Computed values

Task: estimate the B3LYP-D4/C-PCM with no outer waters result for [Fe(C2HO4)(H2O)4]+ in water (octahedral, quintet, ligand bound by 2 carboxyl O, protonated at carboxyl O; ligand, in any protonation state: oxalate).
Answer: bond distance from iron to the nearest carboxyl oxygen of the ligand 2.089 Å, maximum Fe–O(carboxyl) bond distance 2.250 Å, min. Fe–water bond length 2.131 Å and d_max(Fe–OH2) 2.158 Å